DFT results

compound; space group; system; functional; remark; result
gas-phase ion-pair formation e⁻ + AsH2(OtBu) → AsH(OtBu)⁺ + H⁻ + e⁻; -; -; B2GP-PLYP-D3(BJ)//ωB97X-D3(BJ); not checked against measurements; thermochemical threshold E_th(0 K) 9.75 eV
silylation channel of the gas-phase Sn(CH₃)₄ + SiH₄ reaction leading to Sn(SiH₃)(CH₃)₃ + CH₄; -; -; transition-state theory with Eckart tunneling on CCSD(T)//ωB97X-D3(BJ); "not checked against measurements; its basis overbinds saddles with such heavy atoms, so the barrier is probably too low"; "log10 k at 100 °C (high-pressure limit, k in cm³ molecule⁻¹ s⁻¹) -50.8; log10 k at 200 °C (high-pressure limit, k in cm³ molecule⁻¹ s⁻¹) -42.7; log10 k at 300 °C (high-pressure limit, k in cm³ molecule⁻¹ s⁻¹) -37.3; log10 k at 400 °C (high-pressure limit, k in cm³ molecule⁻¹ s⁻¹) -33.5"
In-Ga-Zn oxide (amorphous, 2:1:3 metal atomic ratio); -; "O vacancy (charge +1; the missing O was bonded to 1 Ga and 3 Zn; nearest metals Ga at 1.8 Å, Zn at 1.9 Å, Zn at 2.4 Å, Zn at 2.4 Å and Zn at 3.3 Å)"; HSE06 on r²SCAN geometries; "not checked against measurements; a learned potential made the glass; it may ionize in a larger cell; this form is never the stable one in HSE06"; "rms width of the whole ESR spectrum from In, Ga and H hyperfine coupling 39.1 mT; standard deviation of the complete electron paramagnetic resonance line shape from hyperfine coupling to all indium, gallium and hydrogen nuclei but the single largest contributor 12.2 mT; PR_spin (fraction of cell, ≈160 atoms) 0.055"
CHCCHCO adsorbed on Ru(10-11); -; -; rev-vdW-DF2; -; "shortest interfacial C–Ru bond, adsorbate C to surface Ru 2.02 angstrom; shortest interfacial O–Ru bond, adsorbate O to surface Ru 2.09 angstrom; d_max(C-H) within the adsorbate 1.10 angstrom; longest carbon-carbon bond length in the adsorbate 1.43 angstrom; d_C–O of the adsorbed species 1.37 angstrom"
pristine W(110); -; "(cyclopentadienyl)tris(dimethylamido)hafnium adsorbed on a full inhibitor layer of hexafluoroacetylacetone (enol) (bound by Hhfac → C5HO2F6* + ½ H2; 2.0 per nm²), less one molecule per cell,, 1.48 nm² of surface per supercell"; r²SCAN+rVV10; not checked against measurements; adsorption energy for molecular (undissociated) adsorption, negative if favourable -2.76 eV
bare Mo(110); -; "reaction MoO2(acac)2 → MoO(acac)2* + O* (MoO2(acac)2 = bis(acetylacetonato)dioxomolybdenum) at a full inhibitor layer of aniline (bound by aniline → C6H6N* + ½ H2; 2.6 per nm²), 1.54 nm² cell"; r²SCAN+rVV10; "not checked against measurements; from a constrained structure, not a true saddle"; "transition-state energy relative to the separated reactants -0.28 eV; energy barrier with respect to the adsorbed state 0.90 eV; TS energy on the inhibited surface relative to that on the uninhibited surface, each at its best site 6.06 eV"
silicon (001)-2x1 passivated with chlorine except at the sites involved; -; reaction BCl3(g) → BCl2* + Cl* (dissociative adsorption) at the two atoms of one dimer (bare Si and bare Si), simulation box cross-sectional area: 2.36 nm2; r²SCAN+rVV10; -; "length of the new boron–silicon bond in the reaction product 2.02 angstrom; length of the new chlorine–silicon bond in the reaction product 2.06 angstrom"
ruthenium monoaluminide; Pm-3m, #221; under uniaxial tension along [110], all other stress components relaxed; DFT-PBEsol; past the first instability in r2SCAN; σ_true (tension, ε = 32.5%) 37.1 GPa
β-Si3N4(0001) with 6.0 OH and 6.0 NH per nm²; -; reaction O-H* + Hf(NMe2)4 → O-Hf(NMe2)3* + HNMe2 (first ligand exchange), 1.50 nm² cell; r²SCAN+rVV10; -; "ZPE contribution to the adsorption energy of the precursor state before reaction 0.01 eV; ΔZPE of reaction (separated reactants → separated products) 0.01 eV"
I elimination from adsorbed cyclo[C(CH₂CH₃)(SiI)CHCHCHCH] to adsorbed cyclo[C(CH₂CH₃)(Si)CHCHCHCH] plus adsorbed I on the Si-terminated NiSi₂(111) surface; -; -; rev-vdW-DF2; this method missed its lab check; forward activation barrier from the adsorbed reactant 0.16 eV
the aqueous cleavage of the Si-Br bond of SiH2(SiH3)-Br (a cluster model of silicon after a halogen's etch) by water; -; 3 further explicit waters, in pure water, associative path; ωB97M-V/SMD//B3LYP-D4; this method missed its lab check; "electronic energy of the reactant complex relative to the isolated reactants -17.2 kJ mol⁻¹; electronic energy of the intermediate (IM, adduct) relative to the separated-reactant asymptote -41.9 kJ mol⁻¹; ΔE(TS2, Si–Br cleavage + H transfer) vs. separated reactants -35.4 kJ mol⁻¹; ΔE_el(separated reactants → product complex) -57.0 kJ mol⁻¹"
reaction Mo((CH3)3CNH)((CH3)3CN)(NH)* → Mo((CH3)3CNH2)((CH3)3CN)N* on Mo/N-terminated β-Mo2N(001); -; -; RPBE//rev-vdW-DF2; -; forward activation barrier from the adsorbed reactant 2.09 eV
process MoOCl₂(g) + e⁻ → MoCl₂(g) + O⁺(g) + 2e⁻; -; -; B2GP-PLYP-D3(BJ)//ωB97X-D3(BJ); not checked against measurements; thermochemical threshold E_th(0 K) 20.54 eV
amorphous In-Ga-Zn oxide (In:Ga:Zn = 1:1:2); -; O atom (bonded to 1 In, 1 Ga and 2 Zn at 1.89 to 2.32 Å), defect-free, quenched sample 4; HSE06 on r²SCAN geometries; "such values missed their lab check; a learned potential made the glass"; ¹⁷O quadrupole coupling constant (C_Q) 2.88 MHz
amorphous TiO2 with 4.1 OH per nm²; -; "bis(ethylcyclopentadienyl)ruthenium adsorbed on a full inhibitor layer of 3-hexyne (bound by hexyne + H* → C6H11*; 2.7 per nm²), less one molecule per cell,, 1.46 nm² cell"; transition-state theory on r²SCAN+rVV10; "not checked against measurements; one patch of a glass that a learned potential made; with estimated vibrations"; "Arrhenius parameter E_a of molecular desorption at 250 °C 0.97 eV; log10(A_des / s⁻¹) for molecular desorption at 250 °C 18.2; log10(k_des/s⁻¹) for molecular desorption at 150 °C 6.7; log10(k_des/s⁻¹) for molecular desorption at 250 °C 8.9; log10(k_des/s⁻¹) for molecular desorption at 350 °C 10.4"
N(CH₃)₂ on Al-terminated γ-TiAl(110); -; -; optB88-vdW//rev-vdW-DF2; the same calculation in rev-vdW-DF2 missed its lab check; formation energy w.r.t. CH₄(g) + NH₃(g) + H₂(g) 0.82 eV